First-principles data

compound; space group; method; result
ZnCrRhO4; Imma; r2SCAN+U; "K/G 2.98; longitudinal wave speed cL 6.77 km/s; transverse speed of sound 3.26 km/s; average sound speed v_avg 3.66 km/s; characteristic Debye temperature Θ 496 K; minimum phonon thermal conductivity 1.5 W m-1 K-1"
K2FeP2S6; P21/c; r2SCAN shifted to the HSE06 gap; "refractive index in the long-wavelength limit 2.01; high-frequency dielectric constant 4.05; index of refraction n for 589 nm light 2.07; Δn (long-wavelength limit) 0.244; birefringence Δn at 589 nm 0.274; Abbe's number 26"
Sc6PTe3S2; C2/m; r2SCAN meta-GGA; "mean Bader atomic volume of scandium 11.6 Å³; mean Bader atomic volume of phosphorus 28.5 Å³; mean Bader atomic volume of tellurium 35.9 Å³; mean Bader atomic volume of sulfur 26.3 Å³"
Ca3ScRh8; R3m; r2SCAN meta-GGA; "bare conduction-electron plasma energy Ep 4.43 eV; minimum unscreened plasma energy over polarizations 4.25 eV; energy of the lowest plasmon mode 9.92 eV; −Re(ε)/Im(ε) at a wavelength of 633 nm 0.83; percentage of solar radiation absorbed by an opaque slab 30 %; visible transmittance T_vis at a film thickness of 10 nm 21 %"